Compound & Space group & Theory & Calculated direct band gap [eV] \\
\hline
Sr$_6$La$_3$Cu$_3$Ti$_3$O$_{20}$ & Cm, monoclinic & HSE06 & 1.74 \\